Computed values

Calculations on Y2BiSb (P4/mmm) with DFT-r2SCAN yield a ρ_calc of 6.87 g/cm^3, a ΔE vs. competing phases of 4 meV atom⁻¹, a cohesion energy of 4.53 eV per atom and a density of states at the Fermi level of 0.11 per eV per atom.

Calculations on AgSb2O6 (C2/c) with DFT-r2SCAN yield a ρ_calc of 6.41 g/cm^3, a ΔE vs. competing phases of 22 meV atom⁻¹ and a cohesion energy of 3.96 eV per atom.

With DFT-r2SCAN, we obtain for Lu3Au3Sb4 (R3m) a ρ_calc of 10.39 g/cm^3, a ΔE vs. competing phases of 29 meV atom⁻¹, a cohesion energy of 4.11 eV per atom and a density of states at the Fermi level of 0.10 per eV per atom.

Calculations on CsLiBa2TiNb2O10 (C2/m) with DFT-r2SCAN yield a ρ_calc of 5.66 g/cm^3, a ΔE vs. competing phases of 17 meV atom⁻¹ and a cohesion energy of 6.10 eV per atom.

Calculations on Cu3PSe3S (Pmn2_1) with DFT-r2SCAN yield a ρ_calc of 5.21 g/cm^3, a ΔE vs. competing phases of -2 meV atom⁻¹ and a cohesion energy of 3.45 eV per atom.

Calculations on K2NiAs2 (Cmcm) with DFT-r2SCAN yield a ρ_calc of 3.46 g/cm^3, a cohesion energy of 2.79 eV per atom and a density of states at the Fermi level of 0.466 per eV per atom.

With r²SCAN+rVV10, we obtain for Ho2Te5 (Cmcm) a ρ_calc of 7.90 g/cm^3, a ΔE vs. competing phases of 16 meV atom⁻¹ and a density of states at the Fermi level of 0.16 per eV per atom.

With r²SCAN+rVV10, we obtain for ordered GaSb0.5As0.5 (Pmc2_1) a ρ_calc of 5.50 g/cm^3 and a cohesion energy of 3.27 eV per atom.

With DFT-r2SCAN, we obtain for Sm18Si4As17 (P-3m1) a ρ_calc of 6.85 g/cm^3 and a density of states at the Fermi level of 0.125 per eV per atom.

Calculations on Ba5BeTa24O66 (C2) with DFT-r2SCAN yield a ρ_calc of 7.90 g/cm^3, a ΔE vs. competing phases of 31 meV atom⁻¹ and a cohesion energy of 7.23 eV per atom.

With DFT-r2SCAN, we obtain for orthorhombic In2W3O12 a ρ_calc of 5.07 g/cm^3, a ΔE vs. competing phases of 9 meV atom⁻¹ and a cohesion energy of 5.86 eV per atom.

Calculations on HfTi5N6 (C2/m) with DFT-r2SCAN yield a ρ_calc of 7.03 g/cm^3, a ΔE vs. competing phases of 21 meV atom⁻¹, a cohesion energy of 6.79 eV per atom and a density of states at the Fermi level of 0.41 per eV per atom.

Calculations on pyrochlore Lu2Mn2O7 with r²SCAN+U yield a ρ_calc of 8.04 g/cm^3 and a ΔE vs. competing phases of -66 meV atom⁻¹.

With DFT-r2SCAN, we obtain for BaCaPd4Si4 (Pmma) a ρ_calc of 6.21 g/cm^3, a ΔE vs. competing phases of 53 meV atom⁻¹, a cohesion energy of 4.66 eV per atom and a density of states at the Fermi level of 0.45 per eV per atom.

With DFT-r2SCAN, we obtain for Sr4CuO6 (C2/c) a ρ_calc of 5.30 g/cm^3, a ΔE vs. competing phases of 80 meV atom⁻¹ and a cohesion energy of 4.87 eV per atom.

Calculations on WRe (Amm2) with DFT-r2SCAN yield a ρ_calc of 19.85 g/cm^3, a ΔE vs. competing phases of 50 meV atom⁻¹, a cohesion energy of 7.72 eV per atom and a density of states at the Fermi level of 0.71 per eV per atom.

Calculations on KZr8Ga2Si4As2 (Cmmm) with DFT-r2SCAN yield a ρ_calc of 5.74 g/cm^3, a ΔE vs. competing phases of 12 meV atom⁻¹, a cohesion energy of 5.45 eV per atom and a density of states at the Fermi level of 0.30 per eV per atom.

With r²SCAN+rVV10, we obtain for CsTi6GaSi9Te2 (P-4m2) a ρ_calc of 5.03 g/cm^3, a cohesion energy of 4.95 eV per atom and a density of states at the Fermi level of 0.267 per eV per atom.

Calculations on Tc3Co (Pmmn) with DFT-r2SCAN yield a ρ_calc of 11.10 g/cm^3, a ΔE vs. competing phases of 13 meV atom⁻¹, a cohesion energy of 5.87 eV per atom and a density of states at the Fermi level of 0.78 per eV per atom.

With DFT-r2SCAN, we obtain for Mg2Ni21B6 (Fm-3m) a ρ_calc of 7.90 g/cm^3, a ΔE vs. competing phases of -9 meV atom⁻¹, a cohesion energy of 5.04 eV per atom and a density of states at the Fermi level of 0.58 per eV per atom.

Calculations on Sc3HfB6 (Amm2) with DFT-r2SCAN yield a ρ_calc of 5.58 g/cm^3, a ΔE vs. competing phases of 75 meV atom⁻¹, a cohesion energy of 6.36 eV per atom and a density of states at the Fermi level of 0.27 per eV per atom.

With DFT-r2SCAN, we obtain for Hf16Ag8SiTe7 (P4mm) a ρ_calc of 10.71 g/cm^3, a ΔE vs. competing phases of 63 meV atom⁻¹, a cohesion energy of 4.99 eV per atom and a density of states at the Fermi level of 0.27 per eV per atom.

With DFT-r2SCAN, we obtain for CuAl3As2Se2 (P-4m2) a ρ_calc of 4.22 g/cm^3, a ΔE vs. competing phases of 10 meV atom⁻¹ and a cohesion energy of 3.86 eV per atom.

Calculations on Zr2B3Bi (P-6m2) (no spin) with r²SCAN+rVV10 yield a ρ_calc of 7.94 g/cm^3, a cohesion energy of 6.42 eV per atom and a density of states at the Fermi level of 0.225 per eV per atom.

Calculations on Pt3Sn (P6_3/mmc) with DFT-r2SCAN yield a ρ_calc of 17.89 g/cm^3, a ΔE vs. competing phases of 38 meV atom⁻¹, a cohesion energy of 5.43 eV per atom and a density of states at the Fermi level of 0.28 per eV per atom.

With r²SCAN+rVV10, we obtain for NaFe2SbO4(SO4)2 (P-1) a ρ_calc of 3.62 g/cm^3, a ΔE vs. competing phases of 116 meV atom⁻¹ and a cohesion energy of 4.58 eV per atom.

With DFT-r2SCAN, we obtain for Ba3MoO6 (P1) a ρ_calc of 6.20 g/cm^3, a ΔE vs. competing phases of -11 meV atom⁻¹ and a cohesion energy of 5.70 eV per atom.

With DFT-r2SCAN, we obtain for Ca4Ni3O10 (Pbca) a ρ_calc of 4.58 g/cm^3, a ΔE vs. competing phases of 73 meV atom⁻¹ and a cohesion energy of 4.99 eV per atom.

Calculations on CoSc2SbI2 (R3m) (no spin) with r²SCAN+rVV10 yield a ρ_calc of 5.39 g/cm^3 and a cohesion energy of 4.21 eV per atom.

With DFT-r2SCAN, we obtain for Cu2IrO3 (C2/m) a ρ_calc of 8.64 g/cm^3, a ΔE vs. competing phases of 120 meV atom⁻¹, a cohesion energy of 4.54 eV per atom and a density of states at the Fermi level of 0.31 per eV per atom.

Calculations on GdBiV5O14(PO4) (P1) with DFT-r2SCAN yield a ρ_calc of 4.19 g/cm^3, a ΔE vs. competing phases of 60 meV atom⁻¹ and a cohesion energy of 5.75 eV per atom.

With DFT-r2SCAN, we obtain for SiB38N37 (P3) a ρ_calc of 1.93 g/cm^3, a ΔE vs. competing phases of 75 meV atom⁻¹ and a cohesion energy of 6.76 eV per atom.